Computed values

With PBEsol, we obtain for PbGa2O4 in Fd-3m an effective mass of electrons of 3.09 m_e.

Calculations on a neutral Ni-on-La antisite defect in La2PdNi3Ga4 in P-4m2 (30-atom cell) with SOGGA11 yield a mean density of states in a window of roughly ±0.4 eV centred on E_F of 0.705 states/eV per atom.

Calculations on a neutral Nb-on-Si antisite defect in Nb5Fe4Si4 in I4/m (26-atom cell) with PBEsol yield a mean density of states in a window of roughly ±0.4 eV centred on E_F of 0.765 states/eV per atom.

Calculations on Sn5Se5S(100) in C2/m (12.2 Å film) with HSE12s (remark: doubtful: it includes the strain energy of another functional's geometry) yield a specific surface energy of 0.4 J/m2.

Calculations on an In-for-Ga substitution in LaPd4Ga in Cmmm (1 in 6) with PBEsol yield a mean density of states in a window of roughly ±0.4 eV centred on E_F of 0.354 states/eV per atom.

Calculations on Ta2Ti3Pt3 in Cmmm with LAK (remark: doubtful: it includes the strain energy of another functional's geometry) yield a formation energy per atom of -0.6 eV/atom.

With HSE06, we obtain for TiGeN2O(010) in Cc (12.0 Å film) a specific surface energy of 1.5 J/m2.

With BEEF-vdW, we obtain for As substituting for Si (next to 6 Mo, 3 Si and 1 Ti) in Ti2Mo4Si5 in C2/c (1 in 20) a mean density of states in a window of roughly ±0.4 eV centred on E_F of 0.655 states/eV per atom.